Simulation summary

## AlGaIn2O6 (No. 8), -0.5% (010) biaxial strain
GGA-PBEsol results
remark: doubtful
hole effective mass (harmonic mean over directions): 2.010 m_0

## B2 MgO, under an applied pressure of 12 GPa
DD-RSH-CAM results
theoretical direct gap Eg,dir: 7.847 eV
expt.: MgO (rock-salt, Fm-3m) at ambient pressure: band gap 7.8 eV (approximate)

## CI3F3Ge (C2/m)
HSE06+BSE results
Eb (lowest direct exciton): 1.321 eV

## Bi2NiCoCe (No. 129)
SevenNet-l3i5 (machine-learned potential) results
remark: without LO-TO splitting
maximum zone-center phonon frequency (no LO-TO splitting): 195 1/cm

## GaAlAg2O4 (No. 166)
MACE-MPA-0+D3(BJ) (machine-learned potential) results
incompressibility: 155 GPa

## TlGaF6 (No. 148)
TM results
remark: doubtful: it includes the strain energy of another functional's geometry
enthalpy of formation: -2.3 eV/atom

## Rh2MnIn (P4/mmm)
GGA-PBEsol results
enthalpy of formation: -0.3 eV/atom

## YPd5Se (P4/mmm)
BEEF-vdW results
remark: doubtful
refractive index at 589 nm: 3.064
imaginary refractive index (589 nm): 2.761